Calculated properties

r2SCAN+rVV10 shifted to the HSE06 gap predicts that In5NaBr6 [C2/m] has a calculated onset above band gap of 0.25 eV, an onset of direct absorption at 10 per μm of 2.29 eV, a direct absorption at 589 nm of 6.5 per μm and an efficiency of an ideal solar cell 0.5 μm thick by direct absorption of 23.2 %.
r2SCAN shifted to the HSE06 gap + spin-orbit coupling predicts that PbRa3Se4 [Cmmm] has a calculated onset above band gap of 0.12 eV, an onset of direct absorption at 10 per μm of 2.76 eV, a direct absorption at 589 nm of 0.00 per μm and an efficiency of an ideal solar cell 0.5 μm thick by direct absorption of 13.3 %.
r2SCAN+rVV10 shifted to the HSE06 gap gives MgSbS2Br [C2/m] a calculated onset above band gap of 0.12 eV, an onset of direct absorption at 10 per μm of 3.40 eV, a direct absorption at 589 nm of 0.00 per μm and an efficiency of an ideal solar cell 0.5 μm thick by direct absorption of 7.5 %.
r2SCAN+U shifted to the HSE06 gap predicts that MnTcO4Cl [C2/m] has a calculated onset above band gap of 0.06 eV, an onset of direct absorption at 10 per μm of 2.58 eV, a direct absorption at 589 nm of 0.00 per μm and an efficiency of an ideal solar cell 0.5 μm thick by direct absorption of 12.6 %.
r2SCAN+rVV10 shifted to the HSE06 gap predicts that Pb3Bi2Po2S4 [R-3m] has a calculated onset above band gap of 0.51 eV, an onset of direct absorption at 10 per μm of 1.67 eV, a direct absorption at 589 nm of 30 per μm and an efficiency of an ideal solar cell 0.5 μm thick by direct absorption of 16.4 %.
r2SCAN+U shifted to the HSE06 gap gives nickel trifluoride (NiF3) [C2] a calculated onset above band gap of 0.00 eV, an onset of direct absorption at 10 per μm of 2.45 eV, a direct absorption at 589 nm of 0.00 per μm and an efficiency of an ideal solar cell 0.5 μm thick by direct absorption of 20.4 %.
r2SCAN+rVV10 shifted to the HSE06 gap predicts that La6RuBr10 [P-1] has a calculated onset above band gap of 0.08 eV, an onset of direct absorption at 10 per μm of 1.04 eV, a direct absorption at 589 nm of 8.0 per μm and an efficiency of an ideal solar cell 0.5 μm thick by direct absorption of 22.1 %.
r2SCAN shifted to the HSE06 gap gives CuGd2RbSeS3 [Cmcm] a calculated onset above band gap of 0.55 eV, an onset of direct absorption at 10 per μm of 3.21 eV, a direct absorption at 589 nm of 0.85 per μm and an efficiency of an ideal solar cell 0.5 μm thick by direct absorption of 13.3 %.